First-principles data

formula  symmetry  method  remark  result
TaFeRuGe  F4̄3m  r²SCAN  -  relative change in magnetic moment per unit volumetric strain, (dM/M)/(dV/V) 2.10; bulk modulus B 221 GPa
Ba₂MgAu₃As₄  P4̄m2  r²SCAN  -  reflectance trough wavelength 600 nm; reflectance at the dip minimum 37 %
LiRhF5  C2/c  r²SCAN  -  n-type DOS effective mass 14 m0; conduction-band effective DOS at 300 K 1.3e+21 cm^-3; CB1–CB2 separation within the CBM spin channel 0.00 eV; effective mass of holes 7.5 m0; valence band DOS mass 18 m0; 300 K effective density of valence-band states NV 1.8e+21 cm^-3
BaCaPtSi₃  Fmmm  r²SCAN  -  Ba 5d contribution to N(EF) in states per eV per Ba atom 0.45; Ca 3d contribution to N(EF) in states per eV per Ca atom 0.33; Pt 5d contribution to N(EF) in states per eV per Pt atom 0.28; Si 3p contribution to N(EF) in states per eV per Si atom 0.44
Ti₃CoNi₂  P3̄m1  r²SCAN  -  volume magnetization μ0M 0.19 T; spin polarization at EF 28 %
C₉H₁₈N₂O₂  P1̄  r2SCAN+rVV10 shifted to the HSE06 gap  -  long-wavelength refractive index 1.59; electronic part of the relative permittivity (εel) 2.54; n at 589 nm 1.61; Δn (long-wavelength limit) 0.139; optical anisotropy Δn (589 nm) 0.148; Abbe number 54
Ca2NiPtSn4  Amm2  r²SCAN  metallic, and in good metals electrons carry most of the heat  B/G ratio 2.29; vl 3.79 km/s; transverse acoustic velocity 1.99 km/s; average acoustic velocity 2.23 km/s; TD 235 K; minimum lattice thermal conductivity 0.54 W/m·K
KLiNp₂Br₈  P1̄  r2SCAN+rVV10 shifted to the HSE06 gap  -  direct absorption edge (α = 1 μm⁻¹) 3.29 eV; calculated blueshift of the absorption onset from the bandgap 0.11 eV; direct absorption edge (α = 10 μm⁻¹) 3.66 eV; coefficient of direct absorption for 589 nm light 0.00 per μm; ideal solar conversion efficiency of a 0.5 micron thick PV cell without phonon-assisted absorption 2.2 %